formula, symmetry, theory, V/N [Å³ per atom]
Co2Ni3PtGe6, Pm, MACE-MPA-0 (machine-learned potential), 13.7